{"formula": "SiO2(101) (α-cristobalite, 4.9 single silanols/nm²)", "case": "band of the O-H stretch of hydrogen-bonded OH bonded to Si (the lower in wavenumber of 2 such; one mode per cell) at the reacting site after the step Hf-O-H* + AlMe3 → Hf-O-AlMe2* + CH4 (earlier: HfCl4 binds at O-H and loses Cl as HCl, then H2O replaces the grafted group's Cl with OH, releasing HCl (three times)), 1.6 nm² cell", "xc": "rev-vdW-DF2", "remark": "the product may have lower forms", "average length of the bonds undergoing the stretching vibration [Å]": 1.009}